| Crystal | Symmetry | Method | V–O nearest-neighbor distance [Å] | V–F nearest-neighbor distance [Å] |
|---|---|---|---|---|
| F11 O1 V4 | P1, triclinic | r2SCAN+U | 1.65 | 1.90 |